formula  space group  case  functional  result  observed
Ba3Lu4O9  R3  ε_biax = +2.4% in the (10-10) plane, all other strains zero  DFT-PBEsol  average in-plane stress (σxx + σyy)/2 (tensile > 0) 5.951 GPa  -
Cu3Au-type ScIr3  -  -  DFT-r2SCAN  electron-phonon coupling constant λ 0.884; average distance an electron travels between collisions at room temperature 3.673 nm  -
WO3  Pbcn  +0.5% strain applied along the [100] axis  DFT-HSE06  unit cell dimension a 7.607 Å; unit-cell edge length b 7.710 Å; lattice parameter c 7.527 Å; mass density 6.977 g/cm³; mean NN distance 1.775 Å; shortest W–neighbor distance in the first coordination shell 1.760 Å  unstrained WO3 (rhombic, Pbcn): density 7.16 g/cm³
Ca2Au2AsBi  P3m1  -  DFT-r2SCAN  bulk modulus B0 51 GPa  -
Hf2N2Se  P63/mmc  -  DFT (LDA)  mean atomic volume 14.3 Å^3/atom  -
Ag2HgSiTe4  I-42m  -  OFR2  mean atomic volume 30.7 Å^3/atom  -
corundum-type V2O3  -  under biaxial strain of -1.2% in the (10-10) plane  OFR2  average DOS within approximately ±0.2 eV of the Fermi level 0.550 states/eV per atom; spin polarisation of the electronic states near the Fermi level 94.98 %; maximum local spin moment 1.870 μ_B  unstrained V2O3 (R-3c): ordered moment 1.2 μB (for V)
Rb2Zn2PAs  P-6m2  -  DFT-r2SCAN  mean atomic volume 27.2 Å^3/atom  -